DFT results

1. clean copper (100) surface, ordered monolayer of the amine C8H19N (R-NH2 → RNH2*, R = octyl), surface density 5.26 molecules per nm², 2 in each cell: rev-vdW-DF2 tail gauche bond count 0 per cell, mean number of adsorbate–substrate bonds 1 per molecule, average length of the bonds between the molecule's nitrogen and surface copper 2.17 Å
2. clean monoclinic HfO<sub>2</sub>(-111), ordered monolayer of the sulfonic acid C12H26O3S (R-SO3H → RSO3* + H*, R = dodecyl, H* on a surface anion), surface density 4.58 molecules per nm², 2 in each cell: rev-vdW-DF2 tail gauche bond count 0 per cell, mean number of adsorbate–substrate bonds 1.5 per molecule, average length of the bonds between the molecule's oxygen and surface hafnium 2.18 Å